DFT results

## ZrCo6P4 (P-6m2)
r²SCAN results
near-Fermi-level density of states (DOS, window half-width ≈ 0.4 eV): 0.646 states/eV per atom

## Ni3PdPt4Pb4 (I4mm), (100) in-plane biaxial strain of +1.5%
BLYP results
near-Fermi-level density of states (DOS, window half-width ≈ 0.4 eV): 0.806 states/eV per atom

## Ge5Si8C (R3m)
GGA-PBEsol results
near-Fermi-level density of states (DOS, window half-width ≈ 0.4 eV): 0.090 states/eV per atom

## Sc3Sb2Te (P63/mmc), [1-100] axis strained uniaxially by +2%
GGA-PBEsol results
near-Fermi-level density of states (DOS, window half-width ≈ 0.4 eV): 0.406 states/eV per atom
energy relative to the unstrained structure: 2.277 meV per atom
uniaxial stress (tension positive): 1.551 GPa

## CrRh2Ni9 (P4/mmm)
r²SCAN results
near-Fermi-level density of states (DOS, window half-width ≈ 0.4 eV): 1.162 states/eV per atom
spin polarisation in the vicinity of the Fermi level: -36.57 %
G_Hill: 100.4 GPa
E_VRH: 258.9 GPa
C11: 287.7 GPa
C12: 164.1 GPa

## Fe7Pd9 (I4/mmm), (110) in-plane biaxial strain of +1%
TM results
remark: not the ground state
near-Fermi-level density of states (DOS, window half-width ≈ 0.4 eV): 0.956 states/eV per atom
spin polarisation in the vicinity of the Fermi level: -5.87 %
maximum site-projected spin moment: 2.972 μB

## CdCoF5 (Immm), spins ferromagnetic
GGA-PBEsol results
near-Fermi-level density of states (DOS, window half-width ≈ 0.4 eV): 0.551 states/eV per atom
spin polarisation in the vicinity of the Fermi level: -69.15 %
maximum site-projected spin moment: 2.828 μB

## In5Ga2As2Sb5 (R3m), at p = 1 GPa
GGA-PBEsol results
near-Fermi-level density of states (DOS, window half-width ≈ 0.4 eV): 0.065 states/eV per atom

## Ta3WTi2C6 (P-3m1)
sX-LDA results
near-Fermi-level density of states (DOS, window half-width ≈ 0.4 eV): 0.276 states/eV per atom

## LuSe5 (Cmcm), cell parameters taken from ScSe5
r²SCAN+D3(BJ) results
near-Fermi-level density of states (DOS, window half-width ≈ 0.4 eV): 0.339 states/eV per atom

## Eu4La4Sb3As (Amm2)
HSE results
near-Fermi-level density of states (DOS, window half-width ≈ 0.4 eV): 0.502 states/eV per atom
spin polarisation in the vicinity of the Fermi level: 15.75 %
maximum site-projected spin moment: 7.050 μB

## BaCaRu2O6 (Pmn21), at p = 2.5 GPa
r²SCAN results
near-Fermi-level density of states (DOS, window half-width ≈ 0.4 eV): 0.807 states/eV per atom

## Au7AgCuSn3 (Imm2)
optB88-vdW results
near-Fermi-level density of states (DOS, window half-width ≈ 0.4 eV): 0.311 states/eV per atom

## Y3Sc3Zn2N2 (R-3m)
GGA-PBEsol results
near-Fermi-level density of states (DOS, window half-width ≈ 0.4 eV): 0.772 states/eV per atom

## MnRu2Zn (R-3m)
SOGGA11 results
near-Fermi-level density of states (DOS, window half-width ≈ 0.4 eV): 1.104 states/eV per atom
maximum site-projected spin moment: 2.344 μB

## Ni2MnSb (Pm-3m)
r²SCAN results
near-Fermi-level density of states (DOS, window half-width ≈ 0.4 eV): 0.476 states/eV per atom
spin polarisation in the vicinity of the Fermi level: -15.07 %
maximum site-projected spin moment: 3.837 μB

## MoReS4 (P21/m), at p = 8 GPa
DFT-LDA results
near-Fermi-level density of states (DOS, window half-width ≈ 0.4 eV): 0.300 states/eV per atom

## Ni5AuIn9 (P31m)
AM05 results
near-Fermi-level density of states (DOS, window half-width ≈ 0.4 eV): 0.305 states/eV per atom

## MnGaGe (P4/nmm), alternating spin-up and spin-down (110) planes
r²SCAN results
near-Fermi-level density of states (DOS, window half-width ≈ 0.4 eV): 0.465 states/eV per atom
maximum site-projected spin moment: 3.380 μB
energy difference ΔE with respect to the ferromagnetically initialised state: 47.60 meV per Mn atom
measured: MnGaGe (Cu2Sb type, P4/nmm): ordered moment = 1.66 μB (for Mn, M(I) site)

## Au2Cu (Fmmm), chemically ordered, I4/mmm
optB88-vdW results
near-Fermi-level density of states (DOS, window half-width ≈ 0.4 eV): 0.276 states/eV per atom

## PtPdNi2 (R-3m), non-spin-polarized
r²SCAN results
near-Fermi-level density of states (DOS, window half-width ≈ 0.4 eV): 1.861 states/eV per atom
total energy minus that of the run with ferromagnetic starting moments: 151.8 meV per Ni atom

## Gd3AlO (P-4m2), at 6 GPa
HSE12s results
near-Fermi-level density of states (DOS, window half-width ≈ 0.4 eV): 0.422 states/eV per atom
maximum site-projected spin moment: 7.110 μB

## Ti4CoNi3Si4 (Pm), [010] axis strained uniaxially by -3%
GGA-PBEsol results
near-Fermi-level density of states (DOS, window half-width ≈ 0.4 eV): 0.627 states/eV per atom
energy relative to the unstrained structure: 6.673 meV per atom
uniaxial stress (tension positive): -5.234 GPa

## AuRuNiSi3 (Pm)
TM results
near-Fermi-level density of states (DOS, window half-width ≈ 0.4 eV): 0.329 states/eV per atom